Computed values

formula, method, shortest adatom–Ag bond length at the global-minimum site [angstrom], "adatom height at the lowest-energy site, relative to the outermost atom of the clean surface [angstrom]", atoms-in-molecules (AIM) charge at the lowest-energy site [e], absolute Hirshfeld spin moment of the adatom at its most stable site [μB]
lone silver adatom on Ag(110), r2SCAN+rVV10, 2.70, 1.25, -0.02, 0.00